Computed values

crystal; space group; system; theory; remark; electronic density of states near the Fermi level (within about 0.2 eV) [states/eV per atom]
ordered Ba0.5Sr0.5CuAs; P-3m1; fixed BaSrPt2As2 cell; r2SCAN meta-GGA; -; 0.163
Zr4GaO2S; P-6m2; on the lattice of Zr4GaN2S; DFT (PBEsol); -; 0.841
MgYCu4; F-43m; fixed MgYCo4 cell; rVV10; -; 0.452
In4GaN4Sb; R3m; -; DFT (PBEsol); doubtful; 0.139
Ta2Rh; I4/mcm; on the lattice of Ta2Co; MS-PBEl; -; 0.586
TiV2Ir; P42/mmc; -; TASK; -; 0.748
PdIn; P213; -; DFT (PBEsol); -; 0.283
Ti3Se; Cmcm; -; r2SCAN+rVV10; -; 0.688